DFT results

Compound, Space group, Case, Theory, Result
rhombohedral HfZr3MoC5, R3m, "boron-for-carbon substitution (site 3 of 5), 1/15 substitution", DFT-HSE06, N(E) within ~0.4 eV of E_F 0.182 states/eV per atom
WC-type MoN, P-6m2, -, optB88-vdW, N(E) within ~0.4 eV of E_F 0.573 states/eV per atom
tetragonal Co4Cu, I4/mmm, -, DFT-PBEsol, N(E) within ~0.4 eV of E_F 1.117 states/eV per atom; degree of spin polarisation around E_F -57.95 %; largest on-site spin moment 1.612 μ_B
tetragonal Fe5Al3B2, P4/mbm, "neutral iron vacancy (4-fold site), 40 atoms per supercell", DFT-PBEsol, N(E) within ~0.4 eV of E_F 0.897 states/eV per atom; degree of spin polarisation around E_F -50.19 %; M_tot per cell 13.32 μ_B; largest on-site spin moment 1.020 μ_B